First-principles data

r²SCAN predicts that the (1 0 0) surface plane of GdLa₂Si₂ in #127 has a surface energy per unit area of 1.12 J/m2.